- heterosite iron(III) phosphate (010), terminated by O over FePO₂, from the bulk band edges: HSE06 E_vac − E_VBM 9.56 eV
- ordered Sn₀.₂₅Ge₀.₅Si₀.₂₅ (001) (I4̄2d), terminated by SnSi over 2 Ge, from the bulk band edges: HSE06 E_vac − E_VBM 4.62 eV